Simulation summary

hydroxylated β-Ga2O3(010), with 5.8 terminal OH and 5.8 bridging OH per nm², reaction OH* + AcOH → OAc* + H2O (surface group's replacement), 1.37 nm² cell | r2SCAN+rVV10 (remark: not checked against measurements) | activation barrier from the adsorbed state 0.00 eV | ETS − E(separated reactants) -1.37 eV | reverse activation energy from the adsorbed products 0.00 eV | maximum uphill energy along the full pathway through desorption, from any state to any later one 0.73 eV
In-Zn-O in the amorphous phase (In:Zn at. ratio 1:2), In atom (bonded to 4 O; to 5 O without the defect; 3.27 Å from the defect) at an O vacancy holding two H (charge +2; as one H on metal and a hydroxyl; the missing O was bonded to 2 In and 2 Zn; nearest metals Zn at 1.9 Å, In at 2.4 Å, Zn at 2.7 Å, In at 2.7 Å and Zn at 3.1 Å) | HSE06 on r2SCAN geometries (remark: such values missed their lab check, which had only other elements; a learned potential made the glass) | ¹¹⁵In NMR quadrupolar coupling parameter C_Q 281 MHz
single nickel adatom on a bare InP(110) surface | r2SCAN+rVV10 (remark: this method missed its lab check on metal adatoms; the adatom is metastable, as it's lower once it enters or rearranges the surface; it lies within the top layers, so is no ordinary adatom) | Eb of the adatom relative to the free atom (negative = bound) -3.685 eV
gas-phase dissociative electron attachment e⁻ + Zr(OMe)4(OMe2) → Zr(OMe)4⁻ + Me2O | r2SCAN-D4//ωB97X-D3(BJ) (remark: not checked against measurements) | thermodynamic threshold (T = 0 K) 0.80 eV
monoclinic ZrO2 (P2_1/c, No. 14), rhodium incorporated on the zirconium sublattice (Rh_{Zr}), charge -3, atom: Zr with 7 O at 2.07 to 2.32 Å and 1 Rh at 2.72 Å, 2.7 Å from the defect | HSE06 ΔSCF on r2SCAN geometries (remark: such values missed their lab check, which had only other elements) | Zr 3d core-level binding energy shift from the defect-free crystal -1.07 eV
amorphous In-Zn oxide (In:Zn = 2:1), O atom (bonded to 4 In; 3.95 Å from the defect) at an O vacancy holding one H (charge -1; as H on metal; the missing O was bonded to 2 In and 2 Zn; nearest metals Zn at 2.1 Å, Zn at 2.2 Å, In at 2.5 Å, In at 2.5 Å and In at 3.2 Å) | LAK on r2SCAN geometries (remark: such values missed their lab check; a learned potential made the glass; the structure isn't a minimum in HSE06; it may ionize in a larger cell; metals trap two of the electrons, and in HSE06 such forms are almost never as stable as charge +1; includes a lasting rearrangement of the glass) | ¹⁷O quadrupole coupling constant (C_Q) 3.44 MHz
gaseous i-Si4H10, name: isotetrasilane | binary-encounter-Bethe (BEB) theory on G0W0 levels//ωB97X-D3(BJ) (remark: not checked against measurements) | rate coefficient for ionization by electron impact (Maxwell–Boltzmann distribution, k_BT_e = 2 eV) 5.4e-16 m³/s | rate coefficient for ionization by electron impact (Maxwell–Boltzmann distribution, k_BT_e = 3 eV) 4.6e-15 m³/s | rate coefficient for ionization by electron impact (Maxwell–Boltzmann distribution, k_BT_e = 5 eV) 3e-14 m³/s | rate coefficient for ionization by electron impact (Maxwell–Boltzmann distribution, k_BT_e = 10 eV) 1.5e-13 m³/s
N vacancy with 2 F atoms added near the interface between Al2SiO5 and GaN(0001), 1.5 Å into the GaN from interface 1, the Ga face, (0001), of GaN against Al2SiO5 | r²SCAN (remark: one site in one model; the defect moves or rebonds away from this site; not checked against measurements) | Eb relative to 2 free F atoms (positive if bound), at fixed charge q = +1 9.21 eV | E_bind (positive = bound) referenced to 2 F atoms in vacuum, EF = EC of GaN 9.21 eV
a single Co adatom at an A step (with a square microfacet) of Rh(111) | transition-state theory on RPBE with PBEsol's prefactor (remark: the same calculation in r2SCAN+rVV10 missed its lab check on barriers; the prefactor is assumed, and may be tenfold off) | interlayer mass-transport rate per path, exchange mechanism, downward, at 25 °C 140000 s⁻¹ | interlayer mass-transport rate per path, exchange mechanism, downward, at 100 °C 4.1e+06 s⁻¹ | interlayer mass-transport rate per path, exchange mechanism, downward, at 250 °C 2e+08 s⁻¹ | interlayer mass-transport rate per path, exchange mechanism, downward, at 400 °C 1.7e+09 s⁻¹
a-In–Ga–Zn–O with cation ratio In:Ga:Zn = 2:3:1, In atom (neighbours O at 2.12, 2.14, 2.15, 2.19, 2.29 and 2.45 Å; nearest metal Ga at 3.16 Å; 2.88 Å from the defect) at interstitial H (charge +1; as a hydroxyl; nearest metals Ga at 2.5 Å, Zn at 2.6 Å, Zn at 2.8 Å, In at 2.9 Å and In at 2.9 Å) | HSE06 ΔSCF on r2SCAN geometries (remark: not checked against measurements; a learned potential made the glass; without the cell's charged background, about 0.2 eV higher per unit of positive charge) | core-electron binding energy shift ΔCEBE of In 3d from the In mean in the defect-free film 0.31 eV
single aluminum adatom on a bare InAs(110) surface | HSE06//r2SCAN+rVV10 (remark: the same calculation in r2SCAN+rVV10 missed its lab check on barriers; the adatom is metastable, as it's lower once it enters or rearranges the surface; the program warned about an electronic state) | surface migration energy by the hopping mechanism, easiest direction 0.342 eV | hopping barrier in the direction with the second-lowest diffusion barrier 0.601 eV
CH3NH adsorbed on the (10-11) facet of Ni2Al3 with Al as the terminating layer | rev-vdW-DF2 | q_Bader(ads) -0.88 e | work function change upon adsorption at one adsorbate per 1.21 nm² -0.32 eV | top harmonic vibrational frequency of the adsorbed species 3304 cm-1
an extra Re atom in amorphous Cu50Ta50, relaxed from the largest voids, mean over sites | r²SCAN (remark: not checked against measurements; a learned potential made the glass; other atoms move most in some hops) | solution energy at the easiest hop's saddle against bulk Re 2.02 eV
BiSbTe3 (P2/m, No. 10), chromium incorporated on the antimony sublattice (Cr_{Sb}), an ordered alloy | r2SCAN+rVV10 with HSE06 band edges (remark: an unsure finite-size correction; spin-orbit coupling matters here, and is left out; less sure for a partly filled d or f shell; a charge may not be stable; this method missed its lab check) | charge-state transition level (−/0) referenced to the VBM 0.58 eV | charge-state transition level (−/0) under the CBM 0.03 eV
clean α-Al2O3(0001) slab, C atom (bonded to 3 H and C) of intact adsorbed HNEtMe, coverage 0.73 per nm² | r2SCAN ΔSCF on r2SCAN+rVV10 geometries | binding energy Eb of the carbon 1s level with respect to the vacuum level of the surface without adsorbates (calibrated to one measured line) 290.34 eV
unmodified AlN (10-10) surface, ordered monolayer of the phosphonic acid C11H25O4P (R-PO(OH)2 → RPO3H* + H*, R = 11-hydroxyundecyl, H* on a surface anion), 2.59 molecules per nm², 2 per cell | rev-vdW-DF2 (remark: this kind of calculation missed its lab check; such changes were mostly too negative; protons moved, so the layer isn't quite the equation's product) | work function shift relative to the uncoated surface, from the vacuum potential step in the absence of band bending 0.64 eV
H elimination from AlH(N(CH3)2)* on Al-terminated NiAl(100), yielding Al(N(CH3)2)* + H* | harmonic transition-state theory on RPBE//rev-vdW-DF2 | log₁₀ of the forward rate constant kf (s⁻¹) at 200 °C 10.3 | log₁₀ of the forward rate constant kf (s⁻¹) at 300 °C 10.9 | log₁₀ of the forward rate constant kf (s⁻¹) at 400 °C 11.3 | log10 kb (s⁻¹ per site, unit coverages) at 300 °C 8.9
GaAl7N8 (Cm, No. 8), palladium incorporated on the aluminum sublattice (Pd_{Al}), an ordered alloy, on the 2a site with 4 N neighbours at a mean 1.90 Å | r²SCAN (remark: the spin is unsure) | local magnetic moment on the Pd atom in charge state +2, within its PAW sphere 0.40 μ_B | local magnetic moment on the Pd atom in charge state +1, within its PAW sphere 0.81 μ_B | local magnetic moment on the Pd atom in charge state 0, within its PAW sphere 1.34 μ_B | local magnetic moment on the Pd atom in charge state -1, within its PAW sphere 1.06 μ_B | local magnetic moment on the Pd atom in charge state -2, within its PAW sphere 0.60 μ_B
amorphous In-Ga oxide (In:Ga = 1:2), Ga atom (neighbours O at 1.79, 1.85, 1.86 and 1.99 Å; nearest metal Ga at 2.84 Å; 2.8 Å from the defect) at an O vacancy (charge +2; the missing O was bonded to 3 Ga; nearest metals Ga at 1.8 Å, Ga at 2.1 Å, Ga at 2.8 Å, In at 3.1 Å and Ga at 3.5 Å) | LAK on r2SCAN geometries (remark: such values missed their lab check; a learned potential made the glass) | gallium-71 quadrupolar coupling C_Q 29.7 MHz | asymmetry parameter η of the electric field gradient tensor 0.37
an O vacancy near the interface of amorphous Al2O3 on monolayer MoS2, 6.3 Å into the amorphous Al2O3 from interface 2, at a site bonded to 3 Al | HISS (remark: one site in one model; includes a wider rearrangement of the stack; not converged with the cell's size; an unsure charge correction; a lower structure may be missing; the same calculation in HSE06 missed its lab check) | effective correlation energy U (negative for negative-U behavior), charge state +1 -2.73 eV
α-cristobalite SiO2(101) with 4.9 single silanols per nm², N atom (in C2H7Cl2HfN2; bonded to N, 2 C and Hf) of the adsorbed product of the step O-HfCl3* + Me2NNH2 → O-HfCl2(NHNMe2)* + HCl (earlier: HfCl4 binds at O-H and loses Cl as HCl), coverage 0.61 per nm² | HSE06 ΔSCF on r2SCAN+rVV10 geometries (remark: not checked against measurements; the product may have lower forms) | core-level N 1s binding-energy shift (relative to N bonded to N and 2 C in gaseous Me2NNH2) 0.45 eV
(2×2)-O/Ru(0001), 0.25 ML in hcp hollow sites, gain peak (mostly the antisymmetric N-C stretch of CH3 bonded to N) in the infrared difference spectrum (after less before, reacting groups only, field normal to the surface, 20 cm-1 line width) of the step Ti(NMe2)4 → Ti(NMe2)3* + NMe2*, 1.0 nm² cell | r2SCAN+rVV10 (remark: not checked against measurements; the product may have lower forms) | height-matched single-line IR intensity gained per simulation cell 18 km/mol
O-vacancy defect with NH added, near the a-La2O3/a-SiO2 heterointerface, 0.5 Å into the amorphous La2O3 from interface 1 | HISS (remark: one site in one model; a metastable level in HSE06; the passivant doesn't stay bonded at the defect; includes a wider rearrangement of the stack; involves a charge at which the stack's own anions bond to each other; an unsure charge correction; its depth differs with its charge; the same calculation in HSE06 missed its lab check) | Fermi level above the amorphous La2O3 VBM at which charge states +5 and +4 have equal formation energy 2.26 eV
a shorted capacitor of polar (Pca21) ZrO2 (001) between Mo-ended MoN(0001) electrodes, 8 cation planes thick, NiAs-type MoN strained to fit the film, abrupt single-domain model, polarization counted from cubic fluorite | LDA on r2SCAN+rVV10 geometries (remark: the same calculation in r2SCAN+rVV10 missed its lab check; the electrode is strained by up to 7.6%; includes any change in the interface's bonding) | electron barrier with polarization pointing away from the electrode minus that with it pointing toward the electrode -0.88 eV